First-principles data

Within rev-vdW-DF2, NH2NH on CH2CHCH2-precovered Mo(321) (2.7 CH2CHCH2/nm²) (periodic surface cell of 1.11 square nanometres) is found to have a closest N(ads)–Mo(surf) contact of 2.15 Å, a longest N–H bond in the adsorbed species of 1.03 Å and a d(N–N) in the adsorbate of 1.44 Å.